Calculated properties

Crystal  Symmetry  Case  Method  Remark  Defect formation energy [eV]
tetragonal SnNb₂Ti  P4₂/mmc  neutral Sn vacancy (VSn), 32-atom cell, μi = μi(pure element)  GGA-PBEsol  -  4.4
monoclinic InAgSr₆  C2/m  neutral native In interstitial (Inᵢ), 32-atom cell, μi = μi(pure element)  GGA-PBEsol  -  -0.4
orthorhombic Al₃ZnCu₄  Pmma  neutral Zn vacancy (VZn), 32-atom cell, μi = μi(pure element)  r²SCAN  -  0.9
tetragonal Bi₂CaO₆  P4₂/mnm  neutral O vacancy (VO) (site 1 of 2), 36-atom cell, μi = μi(pure element)  HSE06  doubtful: it includes the strain energy of another functional's geometry  1.1
orthorhombic Cd₆S₅Se  Pmmm  neutral Cd vacancy (VCd) (site 3 of 4), 24-atom cell, μi = μi(pure element)  HSE06  doubtful: it includes the strain energy of another functional's geometry  3.5
orthorhombic ordered TiSi₀.₅Ge₁.₅  C222  neutral antisite Ge on the Si sublattice (GeSi), 36-atom cell, μi = μi(pure element)  GGA-PBEsol  -  0.2
B1 indium(III) arsenide  -  neutral Au in an interstitial position (Auᵢ), in the arsenic-rich limit, using a cell of 32 atoms  r²SCAN  -  0.2
trigonal SnV₂O₆  P3̄1m  neutral native Sn interstitial (Snᵢ), 27-atom cell, μi = μi(pure element)  r²SCAN+rVV10  doubtful: it includes the strain energy of another functional's geometry  4.6
tetragonal Pt₂BaAs₂  I4/mmm  neutral Pt vacancy (VPt) (4-fold site), 30-atom cell, μi = μi(pure element)  PET-OMAD-S (machine-learned potential)  -  0.4
trigonal In₃NiMg₃Ge₂  P31m  neutral In vacancy (VIn), 27-atom cell, μi = μi(pure element)  GGA-PBEsol  doubtful  0.9
SrCu3O4  Pm-3n  neutral O vacancy, 32-atom cell, from the pure elements  TM  doubtful: it includes the strain energy of another functional's geometry  2.2
tetragonal Pd₅YCaSi₂  P4/mmm  neutral native Pd interstitial (Pdᵢ), 36-atom cell, μi = μi(pure element)  PET-OMAD-S (machine-learned potential)  -  1.7
Tl2HgSiSe4  I-42m  neutral Si vacancy, 32-atom cell, from the pure elements  LDA  doubtful: it includes the strain energy of another functional's geometry  3.1
orthorhombic ordered W₀.₂₅Mo₀.₇₅Se₂  Imm2  neutral Se vacancy (VSe) (site 2 of 4), 24-atom cell, μi = μi(pure element)  BEEF-vdW  doubtful: it includes the strain energy of another functional's geometry  2.7
LiTcF6  Fm-3m  neutral Tc-on-Li antisite, 32-atom cell, from the pure elements  r²SCAN+D3(BJ)-ATM  -  3.8
trigonal In₃PdCa₃Ge₂  P31m  neutral Ge vacancy (VGe), 27-atom cell, μi = μi(pure element)  SOGGA  doubtful: it includes the strain energy of another functional's geometry  1.3
trigonal Pt₂RhMg₃  P3̄m1  neutral Rh vacancy (VRh), 48-atom cell, μi = μi(pure element)  r²SCAN+SOC  doubtful: it includes the strain energy of another functional's geometry  1.0
tetragonal Hf₄CN₃  P4/mmm  neutral antisite N on the C sublattice (NC), 32-atom cell, μi = μi(pure element)  r²SCAN+rVV10  -  -1.5
tetragonal InPd₂La₂  P4/mbm  neutral La vacancy (VLa), 30-atom cell, μi = μi(pure element)  vdW-DF  doubtful: it includes the strain energy of another functional's geometry  2.6
Ge2Si5  I-4m2  neutral Ge interstitial, 70-atom cell, Ge-rich  mBEEF  doubtful: it includes the strain energy of another functional's geometry  4.6
monoclinic Ga₄In₂As₅Sb  Pm  neutral In vacancy (VIn) (next to 4 As), 24-atom cell, μi = μi(pure element)  r²SCAN  doubtful  3.2
Mn4Co3  R-3  neutral Mn-on-Co antisite, 28-atom cell, Co-rich  r²SCAN  -  1.2
monoclinic Si₄C  C2  neutral Si vacancy (VSi) (site 2 of 5), in the silicon-rich limit, using a cell of 40 atoms  PET-OMat-S (machine-learned potential)  -  2.7
trigonal Al₂Cu₃Ti₅  P3m1  neutral Cu vacancy (VCu) (site 1 of 3), 40-atom cell, μi = μi(pure element)  GGA-PBEsol  -  1.4